First-principles data

At the r²SCAN with spin–orbit coupling level, hole transport in cubic K₂B₆H₆ (space group Fm-3m) (remark: The holes are so heavy that they may hop rather than move in bands, which the calculation assumes) shows a Seebeck coefficient α for a doping density of 1e+18/cm³ at 900 K of 885 uV/K, a Seebeck coefficient α for a doping density of 1e+19/cm³ at 900 K of 687 uV/K, a Seebeck coefficient α for a doping density of 1e+20/cm³ at 900 K of 488 uV/K and a Seebeck coefficient α for a doping density of 1e+21/cm³ at 900 K of 289 uV/K.
According to r²SCAN+U, monoclinic La₂ZnMnO₆ (space group P2₁/c) has a u_rms(La) along a at 298 K of 0.072 Å, an rms vibrational amplitude of La in the b direction at 298 K of 0.075 Å, a root mean square atomic displacement (La, ∥ c, 298 K) of 0.073 Å, a u_rms(Zn) along a at 298 K of 0.070 Å, an rms vibrational amplitude of Zn in the b direction at 298 K of 0.070 Å and a root mean square atomic displacement (Zn, ∥ c, 298 K) of 0.073 Å.
According to r²SCAN with spin–orbit coupling, tetragonal MgCdSi₂As₄ (space group I-4) has a σa/τ (undoped, 900 K) of 0.00051 ×10¹⁸ per Ω m s and a σcc/τ at zero doping and T = 900 K of 0.00043 ×10¹⁸ per Ω m s.
According to r²SCAN with spin–orbit coupling, SrInAs (space group Pnma) (remark: The undoped crystal's own electrons and holes change the coefficient by 10 μV/K or more up to 10²⁰ per cm³ at 300 K, up to 10²⁰ at 600 K and up to 10²⁰ at 900 K, and the second set's often at heavier doping and lower temperature too. Those values, of which some even have their sign reversed, hang on the overlap, and on giving electrons and holes the same relaxation time. r2SCAN can close a real gap. HSE06 gives these bands no gap) has a S (undoped, 300 K) of -10 uV/K, a S (undoped, 600 K) of -7 uV/K and a S (undoped, 900 K) of -3 uV/K.
According to r²SCAN, rhombohedral Sr₃Au₂ (space group R-3) has a root mean square atomic displacement (Sr, ∥ c, 298 K) of 0.134 Å, a 298 K rms displacement ⟨u_⊥c²⟩^(1/2) of strontium atoms of 0.134 Å, a root mean square atomic displacement (Au, ∥ c, 298 K) of 0.146 Å and a 298 K rms displacement ⟨u_⊥c²⟩^(1/2) of gold atoms of 0.149 Å.
At the r²SCAN+rVV10 level, C7H5N (space group Pc) shows an average self-force constant of C of 793 N/m, an average self-force constant of H of 224 N/m and an average self-force constant of N of 599 N/m.
At the r²SCAN with spin–orbit coupling level, conduction electrons in trigonal BaAg₂Se₂ (space group P-3m1) shows a Seebeck coefficient α for a doping density of 1e+18/cm³ at 300 K of -259 uV/K, a Seebeck coefficient α for a doping density of 1e+19/cm³ at 300 K of -98 uV/K and a Seebeck coefficient α for a doping density of 1e+20/cm³ at 300 K of -27 uV/K.
According to r²SCAN, monoclinic CsSi(P₂O₇)F (space group P2₁) has a stiffness matrix element C46 of 0.0 GPa.